Al$_5$As$_4$Sb (I$\bar{4}$), under uniaxial strain of +2.25% in the [001] direction, other dimensions fixed by MS2 → calculated smallest direct gap 2.006 eV
PbGeP$_2$ (I$\bar{4}$2d) by MS1 → formation energy 0.15 eV per atom
intermetallic Nb$_6$InGa (Pm$\bar{3}$) by PBEsol+DMFT → largest lasting moment of a d shell in the paramagnet 0.204 μB, largest instantaneous moment of a d shell 1.746 μB, mass enhancement of the quasiparticles 1.142
NiSeTe (P2$_1$3) by PET-OMat-S (machine-learned potential) → shear modulus (Hill average) 34.41 GPa, Young's modulus (Hill average) 90.06 GPa, elastic constant C11 131.4 GPa, elastic constant C12 51.86 GPa, elastic constant C44 31.23 GPa, Poisson's ratio (Hill average) 0.308
Pb3SnSe2Te2 (P4/mmm), +1.5% uniaxial strain along [110], other dimensions held by BLYP → energy relative to the unstrained cell 2.147 meV/atom, uniaxial stress, positive in tension 1.225 GPa
TaNbMn (Imma), spins ferromagnetic by BEEF-vdW → magnetic moment 0.24 μB per atom
BeMg$_3$S$_2$Te$_2$ (R3m) by SG4 → elastic Debye temperature 253.9 K
intermetallic MnCu$_5$Al (P4/mmm) by HSE12 (remark: not the ground state) → calculated band gap 0.00 eV
rubidium copper scandium fluoride (RbCuScF$_6$) (P312), cell parameters taken from RbCuAlF$_6$ by rev-vdW-DF2 → magnetic moment 0.11 μB per atom
V$_6$GePb (Pm$\bar{3}$), pressurized to 6 GPa by AM05 → volume 13.7 Å³ per atom
Ti2SnP (P63/mmc) by SCAN → density of states within about 0.2 eV of the Fermi level 0.796 states/eV per atom
trirutile Ta$_2$VO$_6$, +2% (100) biaxial strain by MACE-MPA-0 (machine-learned potential) (remark: not the ground state) → energy relative to the unstrained cell 7.048 meV/atom, mean in-plane stress, positive in tension 4.833 GPa
intermetallic MgSc$_4$Al$_5$ (P4/mmm), under biaxial strain of +3% in the (001) plane, other dimensions fixed by DFT-r2SCAN → mean distance to the nearest neighbour 2.981 Å, shortest distance from Mg to its first shell of neighbours 2.940 Å, longest distance from Mg to its first shell of neighbours 3.286 Å
In$_3$AlNAs$_3$ (P3m1) by rev-vdW-DF2 → calculated band gap 0.00 eV
Si$_2$GeO$_6$ (C222) by DFT-PBEsol → volume 14.7 Å³ per atom
PdAg2Sn4 (R-3m) by DFT-r2SCAN → density of states within about 0.2 eV of the Fermi level 0.425 states/eV per atom
Cu$_2$ZnSiSSe$_3$ (P1) by DFT-r2SCAN → density 5.010 g/cm³, mean distance to the nearest neighbour 2.267 Å, lattice constant a 5.481 Å, lattice constant b 5.489 Å, lattice constant c 6.612 Å, mean distance from the Si site to its 4 nearest neighbours 2.268 Å
C$_{12}$H$_{16}$CdN$_2$S$_8$ (C2/m) by r2SCAN+D3(BJ) → shortest distance from N to its first shell of neighbours 1.333 Å, longest distance from N to its first shell of neighbours 1.341 Å
Cs$_4$Ca$_4$AsPSb$_2$ (Aem2), pressurized to 4.5 GPa by PBE0 → calculated band gap 3.02 eV
ScNiAl2 (Cmcm), +2.4% uniaxial strain along [100] by PET-OMAD-S (machine-learned potential) → energy relative to the unstrained cell 2.616 meV/atom, uniaxial stress, positive in tension 2.509 GPa
intermetallic RhCo$_6$Pt (P$\bar{6}$m2) by PBEsol+DMFT → largest lasting moment of a d shell in the paramagnet 0.887 μB, largest instantaneous moment of a d shell 1.675 μB, mass enhancement of the quasiparticles 2.222
TiSeS$_4$ (P2/m), -1.2% (100) biaxial strain by PET-OMAD-S+D3(BJ) (machine-learned potential) → volume 18.0 Å³ per atom
tetradymite-type Sb$_2$SeTe$_2$, -2% (11$\bar{2}$0) biaxial strain by r2SCAN+D3(BJ) → strain normal to the (11-20) plane 1.042 %
scandium hafnium nitride (ScHfN) (P$\bar{6}$m2) by DFT-r2SCAN → density 8.518 g/cm³, mean distance to the nearest neighbour 2.369 Å, lattice constant a 3.162 Å, lattice constant c 10.69 Å, mean distance from the Hf site to its first shell of neighbours 2.919 Å